DFT results

r²SCAN+U gives Ca2NiFeO6 in C2/m an average net Bader charge per Ca atom of 1.61 e, an average net Bader charge per Ni atom of 1.51 e, an average net Bader charge per Fe atom of 1.98 e and an average net Bader charge per O atom of -1.12 e.
r²SCAN+rVV10 shifted to the HSE06 gap gives ErDy3Tl4S8 in No. 166 (remark: 4f levels left out) a calculated absorption onset energy minus bandgap of 1.28 eV, a direct absorption edge (α = 10 μm⁻¹) of 3.72 eV, a direct optical absorption coefficient α at λ = 589 nm of 0.00 per μm and a maximum theoretical PV efficiency for a 0.5-micrometer-thick absorber (direct absorption only) of 1.4 %.
r2SCAN predicts that Cu2AuZnAl in P21/m has a lightness (L*) of 87, a CIELAB a* (+ red, − green) of -1, a CIELAB b* of 13 and a C*_ab of 13.
r²SCAN+rVV10 gives Cd(C2H6OS)2(SCN)2 in No. 2 an effective mass of holes at 12° to the ab-plane normal of 2.6 m_0, a hole effective mass along a direction 19° from [110] of 5.2 m_0 and a hole effective mass along a direction 3° from [1−10] of 10 m_0.
r²SCAN+U predicts that KCuCo3O8 in C2/m has a cell volume per atom of 13.7 Å³/atom.
r2SCAN predicts that Zn3AgMg2 in No. 166 has an unscreened Drude plasma frequency ħω_p of 6.45 eV, an unscreened plasma energy (minimum over polarisation directions) of 6.34 eV, a lowest plasmon energy of 11.30 eV, a localized surface plasmon resonance quality factor −ε_1/ε_2 at 633 nm of 0.72, a fraction of incident sunlight absorbed by an opaque specimen of 25 % and a daylight transmittance of a 10 nm film of 14 %.
HSE06 predicts that Fe2NbV3P6O24 in No. 1 has a largest sphere-integrated Fe moment magnitude of 3.52 μ_B and a largest sphere-integrated V moment magnitude of 1.52 μ_B.
r2SCAN gives AlAgAu2 in No. 139 an electron occupation of the 5d subshell per gold atom of 9.7, an E_F-referenced center of mass of the occupied Au 5d partial DOS of -5.12 eV, an electron occupation of the 4d subshell per silver atom of 9.8, an E_F-referenced center of mass of the occupied Ag 4d partial DOS of -5.08 eV, an electron occupation of the 3p subshell per aluminum atom of 2.6 and an E_F-referenced center of mass of the occupied Al 3p partial DOS of -4.16 eV.
r²SCAN+rVV10 predicts that TiAu3Te4 in No. 215 has a partial DOS of Au 5d states at E_F per eV and Au atom of 0.31, a partial DOS of Ti 3d states at E_F per eV and Ti atom of 1.06, a partial DOS of Te 5s states at E_F per eV and Te atom of 0.004 and a partial DOS of Te 5p states at E_F per eV and Te atom of 0.64.
r2SCAN gives Mg2BaLi2Si2 in No. 166 a V_zz(Si) of 0.93 ×10²¹ V/m² and a Si-site field-gradient asymmetry parameter of 0.00.
r2SCAN gives HfV6Ga6 in Immm an electron occupation of the 5d subshell per hafnium atom of 3.1, an E_F-referenced center of mass of the occupied Hf 5d partial DOS of -2.05 eV, an electron occupation of the 3d subshell per vanadium atom of 3.9, an E_F-referenced center of mass of the occupied V 3d partial DOS of -1.47 eV, an electron occupation of the 4s subshell per gallium atom of 1.2 and an E_F-referenced center of mass of the occupied Ga 4s partial DOS of -6.40 eV.
r2SCAN gives Zn4RhBa in No. 51 an interband contribution to ε_2 at 0.5 eV of 84, an interband contribution to ε_2 at 0.75 eV of 47, an interband contribution to ε_2 at 1 eV of 36, an interband contribution to ε_2 at 1.25 eV of 28, an interband contribution to ε_2 at 1.5 eV of 21 and an interband contribution to ε_2 at 2 eV of 12.
r2SCAN predicts that CuSrOSe in No. 186 has a partial DOS of Sr 4d states at E_F per eV and Sr atom of 0.071, a partial DOS of Cu 3d states at E_F per eV and Cu atom of 1.00, a partial DOS of O 2p states at E_F per eV and O atom of 0.50 and a partial DOS of Se 4p states at E_F per eV and Se atom of 0.98.
r²SCAN+SOC gives ordered AlSBr0.5Cl0.5 in No. 8 a valence-band spin splitting Δ_v of 0.00 meV, a valence-band linear Rashba/Dresselhaus spin-splitting coefficient of 0.09 eV Å and a spin-splitting energy ΔE (CB) of 1 meV.
r2SCAN gives hexagonal La2O3 in No. 164 an electron density-of-states effective mass of 2.9 m_0, an effective conduction band density of states (300 K) of 1.3e+20 cm^-3, an E_CB2 − E_CB1 of 0.80 eV, a m_h* of 2.4 m_0, a valence band DOS mass of 9.8 m_0 and a valence band effective density of states N_v at 300 K of 7.8e+20 cm^-3.
r2SCAN predicts that Pt6MnZr in No. 123 has an on-site magnetic moment m_Mn of 4.20 μ_B.
r2SCAN predicts that Ru2YBa3O9 in No. 164 has a net magnetic moment μ of 0.33 Bohr magnetons per atom.
r²SCAN+rVV10 gives VTe5 in No. 63 an avg. Bader vol. (V) of 11.5 Å^3 and an avg. Bader vol. (Te) of 35.3 Å^3.
r2SCAN gives Ba2Cu3Al5 in Ibam an interband contribution to ε_2 at 0.5 eV of 66, an interband contribution to ε_2 at 0.75 eV of 35, an interband contribution to ε_2 at 1 eV of 34, an interband contribution to ε_2 at 1.25 eV of 32, an interband contribution to ε_2 at 1.5 eV of 20 and an interband contribution to ε_2 at 2 eV of 13.
r2SCAN predicts that PuAg2LaO2Te2 in No. 99 has a V_zz(O) of 0.92 ×10²¹ V/m², an O-site field-gradient asymmetry parameter of 0.01, an unsigned quadrupole coupling constant (QCC) of O of 0.571 MHz and an O NQR frequency ν_NQR (highest line) of 0.171 MHz.
r2SCAN predicts that GaIr4La2Sb3 in No. 115 has an enthalpy of formation of -0.78 eV per atom.
r²SCAN+U gives Mn2BiSrO6 in No. 107 an on-site magnetic moment m_Mn of 3.09 μ_B.
r²SCAN+U+rVV10 predicts that AuFe2Br8 in No. 12 has an electron effective mass m* of 6.70 m_0.
r²SCAN+rVV10 gives CaAsSe3 in No. 1 an electron effective mass at 10° from the b axis of 0.28 m_0, an electron effective mass m_e* at 19° from c of 0.74 m_0 and an effective mass of electrons at an angle of 19° to the normal of the (100) plane of 6.3 m_0.
r²SCAN+rVV10 gives SnIn2Se4 in No. 12 a V_zz(In) of -4.12 ×10²¹ V/m², an In-site field-gradient asymmetry parameter of 0.52, an unsigned quadrupole coupling constant (QCC) of In of 76.9 MHz, an In NQR frequency ν_NQR (highest line) of 12.5 MHz, a V_zz(Sn) of 3.19 ×10²¹ V/m² and a Sn-site field-gradient asymmetry parameter of 0.48.
r²SCAN shifted to the HSE06 gap predicts that GaTlRb2F6 in No. 225 has a long-wavelength index of refraction of 1.57, a high-frequency dielectric constant ε_∞ of 2.46, a n(589 nm) of 1.59, an Abbe number of 42, a direct absorption edge (α = 1 μm⁻¹) of 6.15 eV and a calculated absorption onset energy minus bandgap of 0.46 eV.
r²SCAN+U predicts that VAl2GaO6 in No. 146 has an electron occupation of the 4s subshell per gallium atom of 0.5, a barycentre of the filled part of the Ga 4s band referenced to the valence band edge E_v of -7.53 eV, an electron occupation of the 4p subshell per gallium atom of 0.7, a barycentre of the filled part of the Ga 4p band referenced to the valence band edge E_v of -5.57 eV, an electron occupation of the 3p subshell per aluminum atom of 0.7 and a barycentre of the filled part of the Al 3p band referenced to the valence band edge E_v of -5.70 eV.
r2SCAN predicts that AuPt3Ba2Si4 in No. 115 has a volume-specific absorption cross-section σ_abs/V of a small sphere in H₂O (400–700 nm) of 28 μm²/μm³ and a volume-specific absorption cross-section σ_abs/V of a small sphere in H₂O (700–1350 nm) of 5.8 μm²/μm³.
r2SCAN gives InCu2Sr in No. 166 a lightness (L*) of 79, a CIELAB a* (+ red, − green) of 5, a CIELAB b* of 8 and a C*_ab of 10.
r²SCAN+U gives MoTiSr3O7 in No. 44 an elastic shear modulus of 84.8 GPa, a tensile modulus of 215 GPa, a Poisson's ratio of 0.26, a density of 5.38 g/cm3, a modulus of hydrostatic compression of 151 GPa and a universal elastic anisotropy index of 0.16.
r2SCAN predicts that Zn3Ir4Zr2 in No. 12 has an intensity reflection coefficient at 450 nm of 50 %, an intensity reflection coefficient at 550 nm of 53 %, an intensity reflection coefficient at 633 nm of 54 % and an intensity reflection coefficient at 650 nm of 54 %.
r²SCAN+rVV10 predicts that ordered NaSn0.5Ge0.5Se2 in No. 31 has an average net Bader charge per Na atom of 0.85 e, an average net Bader charge per Sn atom of 0.90 e, an average net Bader charge per Ge atom of 1.04 e and an average net Bader charge per Se atom of -0.91 e.